Si2N2O in Cmc21, P on Si's site next to P on Si's site, charge -1, spin 1/2, about C1 symmetry by DD-PBE0 on HSE06 geometries (remark: this charge is never the stable one) → net unpaired spin on all nitrogen atoms combined 0.12 electrons, net unpaired spin on all oxygen atoms combined 0.14 electrons, net unpaired spin on all phosphorus atoms combined 0.69 electrons, net unpaired spin on all silicon atoms combined 0.05 electrons
zircon (ZrSiO4), N_O-Y_Zr, charge state 0, S = 1, approximately Cs symmetry by PBEsol on HSE06 geometries → net unpaired spin on all nitrogen atoms combined 1.52 electrons, net unpaired spin on all oxygen atoms combined 0.48 electrons, net unpaired spin on all silicon atoms combined 0.00 electrons, net unpaired spin on all yttrium atoms combined 0.01 electrons, net unpaired spin on all zirconium atoms combined -0.01 electrons
monoclinic ZrO2 in P21/c, N_O-N_O, q = -1, S = 1/2, 4-fold and 4-fold coordinated O sites with mean Zr–O distances of 2.21 and 2.21 Å, approximate Ci symmetry by r²SCAN on HSE06 geometries (remark: this charge is never the stable one) → net unpaired spin on all nitrogen atoms combined 0.83 electrons, net unpaired spin on all oxygen atoms combined 0.13 electrons, net unpaired spin on all zirconium atoms combined 0.04 electrons